First-principles data

crystal; system; theory; remark; aluminum-27 A-tensor principal value closest to zero [MHz]; principal ²⁷Al hyperfine coupling of second-largest magnitude [MHz]; largest-magnitude principal component of A(²⁷Al) [MHz]
AlN; Co_Al, charge +1, spin 5/2, about C3v symmetry, nucleus: Al with 4 N at 1.88 to 1.92 Å, 3.1 Å from the atom with the most spin, mean of 3 alike; hybrid DFT (HSE06); the isotropic part lacks core polarization; -1.07; 1.22; -1.57
sapphire (Al2O3); H_i-La_Al, charge 0, spin 1/2, about C1 symmetry, nucleus: Al with 6 O at 1.86 to 1.98 Å and 1 H at 1.90 Å, 1.9 Å from the atom with the most spin; hybrid DFT (HSE06); "this charge is never the stable one; the isotropic part lacks core polarization"; -22.6; -32.6; -32.7